FeNiPd4 (#12) / r2SCAN / formation energy: -0.08 eV atom⁻¹
CsPaP2 (#166) / r2SCAN+rVV10 / formation energy: -1.02 eV atom⁻¹
Cs2MoI4Cl2 (#2) / r2SCAN+U+rVV10 / formation energy: -1.22 eV atom⁻¹
CuPtSbO6 (P-31c) / r2SCAN / formation energy: -0.87 eV atom⁻¹
GdSbS (#129) / r2SCAN / formation energy: -1.61 eV atom⁻¹
TlPbUCl6 (P-31c) / r2SCAN+U / formation energy: -1.71 eV atom⁻¹
Na3FePd2O6 (#2) / r2SCAN+U / formation energy: -1.31 eV atom⁻¹
TlCu3Se2 (C2/m) / r2SCAN / formation energy: -0.24 eV atom⁻¹